Computed values

Task: estimate the r²SCAN ΔSCF on r²SCAN+rVV10 geometries result for an O atom (bonded to C, and to 2 Mo of the surface) of intact adsorbed butanal on p(2×1)-O/Mo(110) (0.5 ML, threefold hollow) (coverage 0.89 per nm²) (remark: not checked against measurements).
Answer: core-level O 1s binding-energy shift (relative to O bonded to C in gaseous butanal, after adding the adsorbate-free surface's work function) -1.99 eV, initial-state part of the O 1s shift (relative to O bonded to C in gaseous butanal, after adding the adsorbate-free surface's work function) 1.89 eV and final-state (screening) part of the O 1s shift (relative to O bonded to C in gaseous butanal, after adding the adsorbate-free surface's work function) -3.88 eV